When Sc4Pt3Cu (R-3m) is calculated with r2SCAN, the bulk modulus B is 135 GPa.
We ran r²SCAN+rVV10 on CH7ClCuN2O6 (Pnma) and found that its bulk modulus B is 22 GPa.